Simulation summary

compound, symmetry, case, functional, remark, defect formation energy [eV]
Ge3Mo8Si3Ti2, P1, "neutral Ti-on-Ge antisite (next to 2 Ge and 8 Mo), 32-atom host supercell, chemical potentials taken from the elemental phases", PBEsol, doubtful: it relaxed to a cell whose proportions differ from the given one's by over 8%, 0.92
Ta4Nb intermetallic, I4/m, "neutral missing Nb atom, Nb-rich environment, 25 atoms per supercell", r2SCAN, -, 3.14
HfS9SeSn4, -, "neutral missing S atom (site 2 of 9) in a sheet, 30-atom host supercell, chemical potentials taken from the elemental phases", r2SCAN, -, 1.95
Mn3Co4Ni5 intermetallic, Amm2, "neutral Mn-on-Co antisite (next to 2 Co, 4 Mn and 6 Ni), 24-atom host supercell, chemical potentials taken from the elemental phases", PBEsol, doubtful, -0.43
CsSc3Cu2Te6, C2/m, "neutral Sc vacancy (6-fold site), 36-atom cell, from the pure elements", r2SCAN+D3(BJ)-ATM, doubtful, 4.98
PdCuGaO4 (palladium copper gallium oxide), Imma, "neutral Cu-on-Pd antisite, 28-atom host supercell, chemical potentials taken from the elemental phases", HSE06, doubtful: it includes the strain energy of another functional's geometry, -0.71
Ca2PtNiN (calcium platinum nickel nitride), P4/mmm, "neutral missing Ca atom, 30-atom host supercell, chemical potentials taken from the elemental phases", r2SCAN, -, 4.02
Mg2BeCdS4, R3m, "neutral Mg-on-Be antisite (site 1 of 2), 64-atom cell, from the pure elements", PBEsol, -, -1.30
Rb3KNa2Bi2 intermetallic, P3m1, "neutral interstitial Li atom, 32-atom host supercell, chemical potentials taken from the elemental phases", r2SCAN+SOC, doubtful: it includes the strain energy of another functional's geometry, 0.99
AlAsGaSb, P1, "neutral Sb-on-As antisite (site 2 of 3), 36-atom host supercell, chemical potentials taken from the elemental phases", PBEsol, -, 0.47
BaNbAs (barium niobium arsenide), P4/nmm, "neutral As-on-Nb antisite, 24-atom host supercell, chemical potentials taken from the elemental phases", r2SCAN+D3(BJ), -, 0.58
YHf2Zr3N6 (yttrium hafnium zirconium nitride), P-1, "neutral Zr-on-Hf antisite, 36-atom host supercell, chemical potentials taken from the elemental phases", r2SCAN+SOC, doubtful: it includes the strain energy of another functional's geometry, -0.13
NiAgCu6 intermetallic, Pm, "neutral missing Ag atom, 32-atom host supercell, chemical potentials taken from the elemental phases", r2SCAN, -, 0.51
MoRh2Al intermetallic, P4/mmm, "neutral interstitial O atom, 32-atom host supercell, chemical potentials taken from the elemental phases", HSE06, doubtful: it includes the strain energy of another functional's geometry, 0.75
Mg5Al9, R-3m, "neutral Al-on-Mg antisite (16-fold site), 56-atom cell, Mg-rich", mBEEF, doubtful: it includes the strain energy of another functional's geometry, 0.38
Hf4N3Si, P63/mmc, "neutral interstitial C atom, 48-atom host supercell, chemical potentials taken from the elemental phases", r2SCAN, -, 0.01
Pt2PdSi4 (platinum palladium silicide), R-3m, "neutral native Si interstitial, 28-atom host supercell, chemical potentials taken from the elemental phases", SOGGA, doubtful: it includes the strain energy of another functional's geometry, 0.39
C4CuK3N4, R3c, "neutral missing N atom (site 1 of 2), 24-atom host supercell, chemical potentials taken from the elemental phases", HSE06, -, 5.63
BaRh2Si9 (barium rhodium silicide), P-1, "neutral missing Rh atom (site 2 of 2), 48-atom host supercell, chemical potentials taken from the elemental phases", r2SCAN, -, 4.84
CdHg2Zn3Te6 (cadmium mercury zinc telluride), Cm, "neutral missing Zn atom (site 2 of 3), 36-atom host supercell, chemical potentials taken from the elemental phases", PET-OMAD-S+D3(BJ) (machine-learned potential), -, 1.58
Y2AgZn4Al3, P-4m2, "neutral Zn vacancy (site 3 of 3), 30-atom cell, from the pure elements", MS-B86bl, doubtful: it includes the strain energy of another functional's geometry, 0.85
Cl2I2Zr, P2/c, "neutral interstitial Cu atom, 30-atom host supercell, chemical potentials taken from the elemental phases", r2SCAN+D3(BJ)-ATM, doubtful: it includes the strain energy of another functional's geometry, 1.06
URuAl intermetallic, P-62m, "neutral Al-on-Ru antisite (next to 6 Al and 3 U), 27-atom host supercell, chemical potentials taken from the elemental phases", SevenNet-0 (machine-learned potential), -, 1.15
C2Ge4Si5Sn, P1, "neutral Sn-on-Ge antisite (site 2 of 4), 24-atom host supercell, chemical potentials taken from the elemental phases", LDA, doubtful: it includes the strain energy of another functional's geometry, 0.55
Al5As4InP2, P1, "neutral missing As atom (site 3 of 4), 24-atom host supercell, chemical potentials taken from the elemental phases", r2SCAN+D3(BJ)-ATM, -, 3.98
Cd3Hg4ZnS8 (cadmium mercury zinc sulfide), Pm, "neutral missing S atom (site 4 of 8), 32-atom host supercell, chemical potentials taken from the elemental phases", r2SCAN, -, 1.60
CsCrSe2 (cesium chromium selenide), R-3m, "neutral missing Cs atom, 52-atom host supercell, chemical potentials taken from the elemental phases", SevenNet-0 (machine-learned potential), -, 1.03
HfZrSn2S8 (hafnium zirconium tin sulfide), C2/m, "neutral missing S atom (next to 2 Sn and 1 Zr), 24-atom host supercell, chemical potentials taken from the elemental phases", PET-MAD-S 1.6+D3(BJ) (machine-learned potential), -, 2.27
Nb3Mo3PtAl intermetallic, R3, "neutral Pt-on-Nb antisite, 32-atom host supercell, chemical potentials taken from the elemental phases", HSE06, doubtful: it includes the strain energy of another functional's geometry, -0.53
MoSeTe3W, -, "neutral Mo-on-W antisite in a sheet, 36-atom host supercell, chemical potentials taken from the elemental phases", r2SCAN+rVV10+SOC, doubtful: it includes the strain energy of another functional's geometry, -0.67
Al3AsGa2P4, Imm2, "neutral As-on-Al antisite (site 2 of 3), 30-atom host supercell, chemical potentials taken from the elemental phases", r2SCAN, -, 2.95
Sr2TiRuO6, Fm-3m, "neutral Ti-on-Sr antisite, 40-atom cell, from the pure elements", PBEsol, -, 1.26